DFT results

Task: estimate the DFT-PBEsol result for HfTi4MoN6(100) (C2/m, monoclinic) (slab thickness = 13.6 Å).
Answer: density of states within about 0.2 eV of the Fermi level 0.361 states/eV per atom

Task: estimate the DFT-r2SCAN result for PtNi2(100) (C2/m, monoclinic) (slab thickness = 15.4 Å).
Answer: density of states within about 0.2 eV of the Fermi level 0.883 states/eV per atom, spin polarisation near the Fermi level -71.51 % and largest spin moment on one atom 1.079 μB

Q: What does DFT-r2SCAN give for Y2SnC(10-10) (P63/mmc, hexagonal) (slab thickness = 9.3 Å)?
A: The density of states within about 0.2 eV of the Fermi level is 0.392 states/eV per atom.

Task: estimate the DFT-HSE06 result for LaY2In(100) (I-4m2, tetragonal) (slab thickness = 7.1 Å).
Answer: density of states within about 0.2 eV of the Fermi level 1.209 states/eV per atom

Q: What does DFT-PBEsol give for NbMoN(100) (P4/nmm, tetragonal) (slab thickness = 12.3 Å)?
A: The density of states within about 0.2 eV of the Fermi level is 0.489 states/eV per atom.

Q: What does DFT-r2SCAN give for LaPdAuSn2 (P4/nmm, tetragonal)?
A: The density of states within about 0.2 eV of the Fermi level is 0.387 states/eV per atom.

Task: estimate the DFT-PBEsol result for HfNbCS (P-6m2).
Answer: density of states within about 0.2 eV of the Fermi level 0.337 states/eV per atom, shear modulus (Hill average) 129.3 GPa, Young's modulus (Hill average) 320.4 GPa, elastic constant C11 349.8 GPa, elastic constant C12 104.3 GPa and elastic constant C13 144.5 GPa

Q: What does BLYP give for Au3Sn2Sb2(110) (C2/m, monoclinic) (slab thickness = 4.0 Å) (remark: doubtful)?
A: The density of states within about 0.2 eV of the Fermi level is 0.506 states/eV per atom.

Task: estimate the HISS result for Sr5AgZn4(101) (P4/mmm, tetragonal) (slab thickness = 14.9 Å).
Answer: density of states within about 0.2 eV of the Fermi level 0.625 states/eV per atom

Q: What does DFT-r2SCAN give for TiMo2Ga2 (P4/mbm, tetragonal)?
A: The density of states within about 0.2 eV of the Fermi level is 0.347 states/eV per atom.

Q: What does DFT-HSE06 give for La2AgCu(110) (P4/mmm, tetragonal) (slab thickness = 13.1 Å)?
A: The density of states within about 0.2 eV of the Fermi level is 0.813 states/eV per atom.

Q: What does SOGGA give for VPtB(001) (Cmcm, orthorhombic) (slab thickness = 10.2 Å)?
A: The density of states within about 0.2 eV of the Fermi level is 0.823 states/eV per atom.

Task: estimate the WC result for Ta6Mo(101) (I4/mmm, tetragonal) (slab thickness = 9.6 Å).
Answer: density of states within about 0.2 eV of the Fermi level 0.904 states/eV per atom

Q: What does r2SCAN-L give for MoNi2Cu (P4/mmm, tetragonal)?
A: The density of states within about 0.2 eV of the Fermi level is 0.744 states/eV per atom and the mean Fermi velocity is 3.665 10⁵ m/s.

Q: What does HSE03 give for a (010) film of CaMg5Sn6 (about 14 Å thick ({110} on the underlying tetragonal axes), with Li for the outermost Mg) (remark: doubtful)?
A: The density of states within about 0.2 eV of the Fermi level is 0.289 states/eV per atom.

Q: What does DFT-PBEsol give for the (10-10) surface of NiAs-type AlP (P63/mmc) (9.3 Å film)?
A: The density of states within about 0.2 eV of the Fermi level is 0.294 states/eV per atom.

Task: estimate the DFT-PBEsol result for the (100) surface of NbVN2 (Imm2) (4.3 Å film).
Answer: density of states within about 0.2 eV of the Fermi level 0.846 states/eV per atom

Task: estimate the DFT-r2SCAN result for the (11-20) surface of AlB2-type BaGa2 (P6/mmm) (4.4 Å film) (remark: doubtful).
Answer: density of states within about 0.2 eV of the Fermi level 0.438 states/eV per atom

Q: What does DFT-r2SCAN give for the (11-20) surface of Ca4PdAu2Ag (R-3m) (12.6 Å film)?
A: The density of states within about 0.2 eV of the Fermi level is 0.629 states/eV per atom.

Task: estimate the DFT-PBEsol result for Ti4TaRu (C2/m, monoclinic).
Answer: density of states within about 0.2 eV of the Fermi level 1.215 states/eV per atom, shear modulus (Hill average) 63.53 GPa, Young's modulus (Hill average) 168.5 GPa, Poisson's ratio (Hill average) 0.326, longitudinal speed of sound in a polycrystal 5.449 km/s and transverse speed of sound in a polycrystal 2.770 km/s

Task: estimate the r2SCAN+SOC result for the (001) surface of Au3Sn2Ge2 (C2/m) (12.5 Å film).
Answer: density of states within about 0.2 eV of the Fermi level 0.431 states/eV per atom

Q: What does DFT-PBEsol give for Ti2Pd3Ag(110) (P4/mmm, tetragonal) (slab thickness = 8.0 Å)?
A: The density of states within about 0.2 eV of the Fermi level is 1.263 states/eV per atom.

Task: estimate the vdW-DF-C09 result for V4MoPt5(110) (P4/mmm, tetragonal) (slab thickness = 7.6 Å).
Answer: density of states within about 0.2 eV of the Fermi level 1.197 states/eV per atom

Task: estimate the DFT-PBEsol result for TiFe2Co5(100) (I4/mmm, tetragonal) (slab thickness = 7.7 Å) (remark: doubtful).
Answer: density of states within about 0.2 eV of the Fermi level 0.966 states/eV per atom, spin polarisation near the Fermi level -56.86 % and largest spin moment on one atom 2.902 μB

Task: estimate the DFT-HSE06 result for BaMnFeAs2(100) (I-4m2, tetragonal) (slab thickness = 3.9 Å).
Answer: density of states within about 0.2 eV of the Fermi level 0.130 states/eV per atom, spin polarisation near the Fermi level 100 % and largest spin moment on one atom 4.158 μB

Task: estimate the HISS+SOC result for Pt4Ag(101) (I4/m, tetragonal) (slab thickness = 9.9 Å).
Answer: density of states within about 0.2 eV of the Fermi level 0.639 states/eV per atom

Task: estimate the DFT (LDA) result for a (10-10) slab of Y3PTe2 (with a thickness of about 11 Å, orientation given in the ordered crystal's own axes).
Answer: density of states within about 0.2 eV of the Fermi level 0.605 states/eV per atom

Q: What does r2SCAN+rVV10 give for WAs (I41md, tetragonal)?
A: The density of states within about 0.2 eV of the Fermi level is 0.591 states/eV per atom and the mean Fermi velocity is 4.295 10⁵ m/s.

Q: What does TM give for PtCu(001) (I41/amd, tetragonal) (slab thickness = 15.2 Å)?
A: The density of states within about 0.2 eV of the Fermi level is 1.029 states/eV per atom.

Task: estimate the MGGAC result for ZrPtCuAl(110) (F-43m, cubic) (slab thickness = 8.9 Å).
Answer: density of states within about 0.2 eV of the Fermi level 0.450 states/eV per atom

Q: What does DFT-PBEsol give for MgLa2Cu2(101) (P4/mbm, tetragonal) (slab thickness = 7.0 Å)?
A: The density of states within about 0.2 eV of the Fermi level is 1.077 states/eV per atom.

Q: What does DFT (LDA) give for Sc2SbS(11-20) (R3m, rhombohedral) (slab thickness = 5.6 Å)?
A: The density of states within about 0.2 eV of the Fermi level is 0.676 states/eV per atom.